WC gives Nb2Cr2CN2 (space group Imm2) a net magnetic moment μ of 0.52 μB per atom.
PBEsol+SOC gives NiPd3 (space group Cmmm) (in the unit cell of PtPd3) a net magnetic moment μ of 0.42 μB per atom.
DFT-HSE06 predicts that CoIn2TiO6 (space group R3) (+0.75% (0001) biaxial strain) has a net magnetic moment μ of 0.30 μB per atom.
TPSS predicts that Co2NiPd3 (space group P3m1) has a net magnetic moment μ of 0.91 μB per atom.
vdW-DF-cx predicts that Ca3RuFe2O9 (space group P4/mmm) has a net magnetic moment μ of 0.48 μB per atom.
DFT (LDA) gives IrNi3Cu4 (space group Cmm2) a net magnetic moment μ of 0.07 μB per atom.
DFT-PBEsol gives BaGd2Se3 (space group P-3m1) (remark: not the ground state) a net magnetic moment μ of 2.27 μB per atom.
DFT-r2SCAN gives IrNi5 (space group C2/m) (uniaxially strained by +1.6% along [001]) a net magnetic moment μ of 0.78 μB per atom.
PBEsol+SOC predicts that GdAgO2 (space group P63/mmc) has a net magnetic moment μ of 1.74 μB per atom.
rMS-RPBEl predicts that Zr5PtFe4 (space group P4/mmm) (ferromagnetic configuration) has a net magnetic moment μ of 0.20 μB per atom.
DFT (LDA) gives FePd2Cu (space group I4/mmm) (spins parallel) a net magnetic moment μ of 0.92 μB per atom.
DFT-r2SCAN predicts that Co5Pd4Ni (space group P3m1) (uniaxially strained by +1% along [1-100]) has a net magnetic moment μ of 1.16 μB per atom.
SOGGA predicts that ordered Mn3Si1.5Ge0.5 (space group R3m) (at p = 12 GPa) has a net magnetic moment μ of 0.57 μB per atom.
DFT-PBEsol predicts that Fe5Te4 (space group I4/m) has a net magnetic moment μ of 1.26 μB per atom.
DFT-PBEsol predicts that FeSi (space group P21/c) has a net magnetic moment μ of 0.37 μB per atom. Experiment gives FeSi (phase not stated) a saturation moment per atom of 0.1 μB (5 K, disordered alloy, per Fe atom, magnetisation measurements).
rev-vdW-DF2 predicts that ordered MoVS0.5Te3.5 (space group P3m1) has a net magnetic moment μ of 0.13 μB per atom.
DFT-r2SCAN predicts that TiAlSe3 (space group Pnma) has a net magnetic moment μ of 0.20 μB per atom.
DFT-PBEsol predicts that wolframite-type MnMoO4 has a net magnetic moment μ of 0.83 μB per atom.
DFT-r2SCAN gives Rb3MnO4 (space group I-42m) (in the unit cell of K3MnO4) a net magnetic moment μ of 0.25 μB per atom.
DFT-PBEsol gives Co4NiAg3 (space group R-3m) a net magnetic moment μ of 0.94 μB per atom.
DFT-PBEsol predicts that Fe3Ga (space group Pm-3n) has a net magnetic moment μ of 1.59 μB per atom.
HSEsol predicts that Cu3Rh2PtNi2 (space group Cm) has a net magnetic moment μ of 0.51 μB per atom.
BEEF-vdW predicts that ordered SrMn2Si1.5Ge0.5 (space group Amm2) (at p = 2 GPa) has a net magnetic moment μ of 0.77 μB per atom.
DFT-r2SCAN predicts that Fe3Pt2Pd (space group P4/mmm) (spins parallel) has a net magnetic moment μ of 1.77 μB per atom.
rMS-RPBEl gives NpCuSbO (space group P4/nmm) a net magnetic moment μ of 0.83 μB per atom.
HISS predicts that HfZr2VTe8 (space group P2/m) has a net magnetic moment μ of 0.17 μB per atom.
rev-vdW-DF2 gives Ag2InNiF8 (space group P2/m) a net magnetic moment μ of 0.09 μB per atom.
MGGAC predicts that PrNi5 (space group P6/mmm) (+2.4% biaxial strain in the (0001) plane, other dimensions held) (remark: doubtful) has a net magnetic moment μ of 0.65 μB per atom.
r2SCAN-L gives Ta2FeCu (space group P4/mmm) (in the unit cell of Hf2FeCu) a net magnetic moment μ of 0.29 μB per atom.
AM05 predicts that ordered MnAu5Al0.5In0.5 (space group I4/mmm) (ferromagnetic configuration) has a net magnetic moment μ of 0.61 μB per atom.
TM predicts that DyLi2Pb (space group Fm-3m) (on the lattice of DyPd2Pb) has a net magnetic moment μ of 1.13 μB per atom.
DFT-r2SCAN gives Mn2Ni2Au (space group P4/mbm) a net magnetic moment μ of 1.73 μB per atom.